| Formula | Case | Theory | Remark | Result |
|---|---|---|---|---|
| a-InZnO (In:Zn = 1:1) | Zn atom (bonded to 4 O; 3.91 Å from the defect) at interstitial H (charge -1; as H on metal; nearest metals Zn at 1.6 Å, In at 2.0 Å, In at 2.7 Å, Zn at 2.7 Å and Zn at 2.8 Å) | LAK on r²SCAN geometries | such values missed their lab check; a learned potential made the glass; usually not the lowest form at this charge; includes a lasting rearrangement of the glass | quadrupole coupling C_Q of ⁶⁷Zn -22.0 MHz |
| amorphous In-Ga-Zn-O (In:Ga:Zn = 5:1:6) | Zn atom (bonded to 4 O; 3.64 Å from the defect) at an O vacancy (charge +2; the missing O was bonded to 2 In and 2 Zn; nearest metals Zn at 2.1 Å, In at 2.2 Å, In at 2.3 Å, Zn at 2.4 Å and Zn at 3.2 Å) | LAK on r²SCAN geometries | such values missed their lab check; a learned potential made the glass | quadrupole coupling C_Q of ⁶⁷Zn 23.5 MHz |
| amorphous Ga-Zn oxide (Ga:Zn = 1:5) | Zn atom (bonded to 4 O; 3.01 Å from the defect) at an O vacancy (charge +2; the missing O was bonded to 1 Ga and 3 Zn; nearest metals Zn at 2.0 Å, Zn at 2.4 Å, Zn at 2.6 Å, Ga at 2.6 Å and Zn at 3.0 Å) | r2SCAN | such values missed their lab check; a learned potential made the glass | quadrupole coupling C_Q of ⁶⁷Zn -24.2 MHz; field-gradient asymmetry η 0.39 |
| amorphous In-Ga-Zn-O (In:Ga:Zn = 4:1:1) | Zn atom (bonded to 4 O at 1.86 to 2.04 Å), quenched sample no. 6, free of defects | r2SCAN | such values missed their lab check; a learned potential made the glass | quadrupole coupling C_Q of ⁶⁷Zn -26.0 MHz; field-gradient asymmetry η 0.38 |
| amorphous In-Ga-Zn oxide (In:Ga:Zn = 2:1:3) | Zn atom (bonded to 4 O; 3.72 Å from the defect) at interstitial H (charge +1; as a hydroxyl; nearest metals Zn at 2.2 Å, Zn at 2.4 Å, Zn at 2.4 Å, Zn at 2.5 Å and Zn at 3.2 Å) | HSE06 on r²SCAN geometries | such values missed their lab check; a learned potential made the glass; includes a lasting rearrangement of the glass | quadrupole coupling C_Q of ⁶⁷Zn 22.6 MHz |
| a-InZnO (In:Zn = 1:5) | Zn atom (bonded to 4 O; 2.54 Å from the defect) at an O vacancy holding two H (charge 0; as two H on metals; the missing O was bonded to 2 In and 2 Zn; nearest metals Zn at 1.9 Å, In at 2.2 Å, In at 2.5 Å, Zn at 2.7 Å and Zn at 3.6 Å) | LAK on r²SCAN geometries | such values missed their lab check; a learned potential made the glass; the sign means little, as η is near 1 | quadrupole coupling C_Q of ⁶⁷Zn 21.0 MHz |
| a-InZnO (In:Zn = 1:2) | Zn atom (bonded to 5 O; 3.78 Å from the defect) at an O vacancy holding one H (charge +1; as H on metal; the missing O was bonded to 2 In and 2 Zn; nearest metals Zn at 2.0 Å, In at 2.1 Å, Zn at 2.1 Å, In at 2.5 Å and Zn at 2.9 Å) | r2SCAN | such values missed their lab check; a learned potential made the glass | quadrupole coupling C_Q of ⁶⁷Zn 18.1 MHz; field-gradient asymmetry η 0.66 |
| amorphous Ga-Zn oxide (Ga:Zn = 1:2) | Zn atom (neighbours O at 1.89, 1.97, 2.01 and 2.02 Å; nearest metal Zn at 2.80 Å; 3.1 Å from the defect) at interstitial H (charge +1; as a hydroxyl; nearest metals Ga at 2.4 Å, Zn at 2.4 Å, Zn at 2.5 Å, Zn at 2.9 Å and Zn at 3.0 Å) | HSE06 on r²SCAN geometries | such values missed their lab check; a learned potential made the glass; includes a lasting rearrangement of the glass | quadrupole coupling C_Q of ⁶⁷Zn -22.5 MHz; field-gradient asymmetry η 0.82 |
| amorphous In-Ga-Zn-O (In:Ga:Zn = 3:2:1) | Zn atom (neighbours O at 2.03, 2.05, 2.07, 2.29 and 2.31 Å; H at 1.69 Å; nearest metal Zn at 2.77 Å; 1.69 Å from the defect) at an O vacancy holding one H (charge -1; as H on metal; the missing O was bonded to 1 In, 2 Ga and 1 Zn; nearest metals Ga at 1.8 Å, In at 1.9 Å, Ga at 2.3 Å, Zn at 2.3 Å and Ga at 3.5 Å) | r2SCAN | such values missed their lab check; a learned potential made the glass; metals trap two of the electrons, and in HSE06 such forms are almost never as stable as charge +1 | quadrupole coupling C_Q of ⁶⁷Zn -7.8 MHz; field-gradient asymmetry η 0.72 |
| amorphous In-Ga-Zn-O (In:Ga:Zn = 1:1:2) | Zn atom (bonded to 4 O at 1.88 to 2.39 Å), quenched sample no. 7, free of defects | r2SCAN | such values missed their lab check; a learned potential made the glass | quadrupole coupling C_Q of ⁶⁷Zn 55.0 MHz; field-gradient asymmetry η 0.30 |
| a-GaZnO (Ga:Zn = 2:1) | Zn atom (bonded to 4 O; 3.67 Å from the defect) at an O vacancy (charge +2; the missing O was bonded to 2 Ga and 1 Zn; nearest metals Ga at 2.0 Å, Ga at 2.4 Å, Zn at 2.9 Å, Ga at 3.0 Å and Zn at 3.7 Å) | HSE06 on r²SCAN geometries | such values missed their lab check; a learned potential made the glass; includes a lasting rearrangement of the glass; the sign means little, as η is near 1 | quadrupole coupling C_Q of ⁶⁷Zn -24.3 MHz |
| a-InZnO (In:Zn = 1:3) | Zn atom (bonded to 4 O at 1.92 to 1.99 Å) (the lower in coupling of 2 such), quenched sample no. 6, free of defects | HSE06 on r²SCAN geometries | such values missed their lab check; a learned potential made the glass; the sign means little, as η is near 1 | quadrupole coupling C_Q of ⁶⁷Zn 9.3 MHz |
| amorphous In-Ga-Zn oxide (In:Ga:Zn = 1:1:4) | Zn atom (bonded to 4 O and 1 H; to 4 O without the defect; 2.16 Å from the defect) at interstitial H (charge -1; as H on metal; nearest metals In at 1.8 Å, In at 2.1 Å, Zn at 2.2 Å, Zn at 2.4 Å and Zn at 3.2 Å) | LAK on r²SCAN geometries | such values missed their lab check; a learned potential made the glass; usually not the lowest form at this charge | quadrupole coupling C_Q of ⁶⁷Zn 24.2 MHz |
| a-InZnO (In:Zn = 2:1) | Zn atom (bonded to 4 O at 1.91 to 1.98 Å), quenched sample no. 4, free of defects | r2SCAN | such values missed their lab check; a learned potential made the glass | quadrupole coupling C_Q of ⁶⁷Zn -12.2 MHz; field-gradient asymmetry η 0.20 |
| amorphous In-Ga-Zn oxide (In:Ga:Zn = 2:1:1) | Zn atom (bonded to 5 O; to 4 O without the defect; 3.57 Å from the defect) at an O vacancy holding one H (charge -1; as H on metal; the missing O was bonded to 3 In and 1 Zn; nearest metals In at 1.8 Å, In at 2.1 Å, Zn at 2.2 Å, In at 2.3 Å and Ga at 3.2 Å) | r2SCAN | such values missed their lab check; a learned potential made the glass; it may ionize in a larger cell; metals trap two of the electrons, and in HSE06 such forms are almost never as stable as charge +1 | quadrupole coupling C_Q of ⁶⁷Zn -30.2 MHz; field-gradient asymmetry η 0.44 |
| amorphous In-Ga-Zn-O (In:Ga:Zn = 2:3:1) | Zn atom (bonded to 3 O and 1 H; to 4 O without the defect; 1.66 Å from the defect) at an O vacancy holding one H (charge -1; as H on metal; the missing O was bonded to 1 In, 1 Ga and 2 Zn; nearest metals Zn at 1.8 Å, Zn at 1.9 Å, Ga at 2.1 Å, In at 2.4 Å and In at 3.4 Å) | r2SCAN | such values missed their lab check; a learned potential made the glass; metals trap two of the electrons, and in HSE06 such forms are almost never as stable as charge +1 | quadrupole coupling C_Q of ⁶⁷Zn 18.9 MHz; field-gradient asymmetry η 0.49 |
| amorphous In-Ga-Zn-O (In:Ga:Zn = 2:1:2) | Zn atom (bonded to 5 O at 2.01 to 2.16 Å), quenched sample no. 5, free of defects | r2SCAN | such values missed their lab check; a learned potential made the glass | quadrupole coupling C_Q of ⁶⁷Zn 16.9 MHz; field-gradient asymmetry η 0.59 |
| amorphous In-Ga-Zn oxide (In:Ga:Zn = 1:2:1) | Zn atom (bonded to 4 O at 1.91 to 2.03 Å), defect-free, quenched sample 6 | r2SCAN | such values missed their lab check; a learned potential made the glass | quadrupole coupling C_Q of ⁶⁷Zn 13.9 MHz; field-gradient asymmetry η 0.89 |
| amorphous In-Ga-Zn-O (In:Ga:Zn = 1:3:6) | Zn atom (bonded to 4 O; 3.08 Å from the defect) at interstitial H (charge -1; as a hydroxyl; nearest metals Zn at 2.3 Å, Zn at 2.4 Å, Ga at 2.6 Å, Zn at 2.6 Å and In at 3.0 Å) | HSE06 on r²SCAN geometries | such values missed their lab check; a learned potential made the glass; metals trap two of the electrons, and in HSE06 such forms are almost never as stable as charge +1; includes a lasting rearrangement of the glass | quadrupole coupling C_Q of ⁶⁷Zn 16.8 MHz |
| amorphous In-Ga-Zn-O (In:Ga:Zn = 1:3:2) | Zn atom (bonded to 4 O; 3.41 Å from the defect) at interstitial H (charge +1; as a hydroxyl; nearest metals Ga at 2.5 Å, Ga at 2.5 Å, Ga at 3.3 Å, Zn at 3.4 Å and Ga at 3.5 Å) | LAK on r²SCAN geometries | such values missed their lab check; a learned potential made the glass | quadrupole coupling C_Q of ⁶⁷Zn 25.7 MHz |
| InGaZnO₄ (amorphous, low density, 5.53 g/cm³) | Zn atom (bonded to 4 O; 3.36 Å from the defect) at an O vacancy holding one H (charge -1; as H on metal; the missing O was bonded to 1 Ga and 2 Zn; nearest metals Zn at 1.2 Å, Zn at 1.8 Å, Ga at 1.9 Å, Zn at 3.3 Å and Ga at 3.8 Å) | r2SCAN | such values missed their lab check; a learned potential made the glass; it may ionize in a larger cell; metals trap two of the electrons, and in HSE06 such forms are almost never as stable as charge +1; the sign means little, as η is near 1 | quadrupole coupling C_Q of ⁶⁷Zn -16.7 MHz; field-gradient asymmetry η 0.97 |
| amorphous In-Ga-Zn-O (In:Ga:Zn = 3:1:1) | Zn atom (bonded to 3 O; to 4 O without the defect; 3.52 Å from the defect) at an O vacancy (charge +2; the missing O was bonded to 2 In and 1 Ga; nearest metals Ga at 1.8 Å, In at 2.0 Å, In at 2.5 Å, In at 3.4 Å and Zn at 3.5 Å) | LAK on r²SCAN geometries | such values missed their lab check; a learned potential made the glass; includes a lasting rearrangement of the glass | quadrupole coupling C_Q of ⁶⁷Zn 48.1 MHz |
| a-GaZnO (Ga:Zn = 1:1) | Zn atom (bonded to 3 O and 1 H; to 4 O without the defect; 1.67 Å from the defect) at an O vacancy holding one H (charge +1; as H on metal; the missing O was bonded to 1 Ga and 2 Zn; nearest metals Zn at 1.7 Å, Zn at 2.0 Å, Ga at 2.9 Å, Ga at 3.0 Å and Ga at 3.4 Å) | r2SCAN | such values missed their lab check; a learned potential made the glass | quadrupole coupling C_Q of ⁶⁷Zn 25.9 MHz; field-gradient asymmetry η 0.43 |